DFT results

Sr2CuF6 in I4/mmm was studied in r²SCAN shifted to the HSE06 gap, where its direct absorption onset at α = 1 μm⁻¹ equals 4.24 eV, its calculated absorption threshold measured from the band-gap energy equals 0.58 eV, its direct absorption onset at α = 10 μm⁻¹ equals 4.29 eV, its direct absorption coefficient at 589 nm equals 0.00 per μm and its ideal solar cell efficiency for a 0.5 μm thick absorber with direct absorption only equals 0.0 %.